Computed values

When interstitial H near the Si(001)/Al₂O₃ interface (0.1 Å into the Si from interface 1, the upper (001) face of Si against Al2O3, bonded to 1 O at charge +1, bonded to 1 Si at charge -1) is calculated with TASK (remark: one site in one model; shallow levels aren't counted), the equilibrium charge state at EF = E_VBM of Si is 1 e and the q at EF = E_CBM of Si is -1 e.
We ran HISS on interstitial Si near the interface of Si4O5N2 on Si(001) (1.2 Å into the Si from interface 1, bonded to 1 N + 1 O + 1 Si at charge +2, bonded to 1 N + 3 Si at charge 0) (remark: one site in one model; shallow levels aren't counted) and found that its equilibrium charge state at EF = E_VBM of Si is 2 e and its q at EF = E_CBM of Si is 0.00 e.
When a near-interface V_Si in the HfO₂/SiO₂/Si(110) gate stack (4.4 Å into the Si from interface 4, the lower (110) face of Si against SiO2, at a site bonded to 4 Si) is calculated with TASK (remark: one site in one model; shallow levels aren't counted; a nearby site is lower; a lower state of another sort isn't counted; a broken-symmetry spin state), the equilibrium charge state at EF = E_VBM of Si is 0.00 e and the q at EF = E_CBM of Si is -2 e.
We ran TASK on S_Si–H complex near the SiO₂/Si(001) interface (model 3) (3.7 Å into the Si from interface 1) (remark: one site in one model; shallow levels aren't counted) and found that its equilibrium charge state at EF = E_VBM of Si is 1 e and its q at EF = E_CBM of Si is 0.00 e.